W at the Hf site near the interface of a-HfO2 on ML WSe2 (5.9 Å from interface 1 in a-HfO2, coordinated by 7 O) was studied in TASK (remark: one site in one model; one charge is only metastable; not converged with the cell's size; the same calculation in HSE06 missed its lab check), where its transition level above valence band of monolayer WSe2 (0/-1) equals 2.21 eV.
Within HSE06+D3(BJ), an O vacancy near the interface of amorphous Al2O3 on monolayer WSe2 (1.7 Å into the amorphous Al2O3 from interface 1, at a site bonded to 3 Al) (remark: one site in one model; not converged with the cell's size; a lower structure may be missing; this method missed its lab check) is found to have a transition level above valence band of monolayer WSe2 (+2/0) of 0.14 eV, a transition level below conduction band of monolayer WSe2 (+2/0) of 1.61 eV, a transition level above valence band of amorphous Al2O3 (+2/0) of 2.53 eV and a transition level below conduction band of amorphous Al2O3 (+2/0) of 2.91 eV.